Computed values

Compound & Space group & Case & Functional & Result \\
\hline
Ca2FeTaO6 & P4/mmm, #123 & - & GGA-PBEsol & density of states within about 0.2 eV of the Fermi level 0.289 states/eV per atom; spin polarisation near the Fermi level -52.01 %; largest spin moment on one atom 2.410 μB \\
Cu2InAlSe4 & I-4, #82 & +3% uniaxial deformation along [100] & GLLB-SC & mean electron mass 0.11 electron masses \\
4H-SiC & P6_3mc, #186 & +1.6% uniaxial deformation along [1-100] & GFN1-xTB (tight binding) & energy relative to the unstrained cell 3.128 meV/atom; uniaxial stress, positive in tension 5.543 GPa \\
KN3 & P4/mmm, #123 & - & LDA & lowest optical phonon at the zone centre (negative if imaginary) 122.6 cm⁻¹ \\
In2GaAlS6 & R3, #146 & R3-ordered, unlike-pair fraction 12% & GGA-PBEsol & energy of formation -0.7 eV per atom \\
PtZnAl4 & I422, #97 & +1.6% strain along the [001] axis, no transverse cell relaxation & LDA & density of states within about 0.2 eV of the Fermi level 0.356 states/eV per atom; energy relative to the unstrained cell 2.482 meV/atom; uniaxial stress, positive in tension 3.112 GPa \\
VS2 & P-3m1, #164 & +2.4% (0001) biaxial strain & PBE+D3(BJ) & density of states at the Fermi level 0.867 states/eV per atom; mean Fermi velocity 2.878 10⁵ m/s; energy relative to the unstrained cell 11.85 meV/atom; mean in-plane stress, positive in tension 4.713 GPa \\
MnCoS & F-43m, #216 & pressurized to 6 GPa & GGA-PBEsol & lattice constant a 5.285 Å; density 6.567 g/cm³; mean distance to the nearest neighbour 2.288 Å; shortest distance from Mn to its first shell of neighbours 2.288 Å; longest distance from Mn to its first shell of neighbours 2.288 Å; change in volume -3.380 % \\